First-principles data

compound	space group	functional	theoretical band gap [eV]
Ce2PdGe	P21/m	BEEF-vdW	0.00